DFT results

Crystal & Symmetry & Case & Functional & Remark & Top optical phonon [cm⁻¹] \\
\hline
HfSeTe & No. 156 & at 3 GPa & r2SCAN+D3(BJ) & without LO-TO splitting & 226 \\
Al2PAs & R-3m & +2.4% biaxial strain in the (0001) plane & PET-OMat-S (machine-learned potential) & without LO-TO splitting & 312 \\
LiNbPtZn & No. 216 & - & PET-OMat-S (machine-learned potential) & without LO-TO splitting & 399 \\
Ti2Mo2S5Te3 & P3m1 & +0.75% uniaxial strain along [1-100] & rVV10 & without LO-TO splitting & 404 \\